First-principles data

At the PBEsol level, Ti₂CaBaO₆ (Imm2, No. 44) shows a softest optical mode frequency at q = 0 (negative if unstable) of -102.4 cm-1.

At the PBEsol level, ordered Ga₀.₅Al₀.₅Sb (R3m, No. 160) shows a softest optical mode frequency at q = 0 (negative if unstable) of 43.98 cm-1.

According to SevenNet-l3i5 (machine-learned potential), ScTaO4 (Cmmm) has a softest optical mode frequency at q = 0 (negative if unstable) of 14.34 cm-1.

At the SevenNet-0 (machine-learned potential) level, Pb₂HfSr₃O₉ (Cmmm, No. 65) shows a softest optical mode frequency at q = 0 (negative if unstable) of -157.8 cm-1.

According to PBEsol, TaSiC₂ (P6₃mc, No. 186) has a softest optical mode frequency at q = 0 (negative if unstable) of 54.47 cm-1.

According to PBEsol, ordered Mg₀.₅Zn₀.₅Te (P3m1, No. 156) has a softest optical mode frequency at q = 0 (negative if unstable) of 36.62 cm-1.

At the PBEsol level, RuIr (P4/mmm) shows a softest optical mode frequency at q = 0 (negative if unstable) of 155.9 cm-1.

According to PET-OMat-S (machine-learned potential), rutile HfO₂ has a softest optical mode frequency at q = 0 (negative if unstable) of 93.76 cm-1.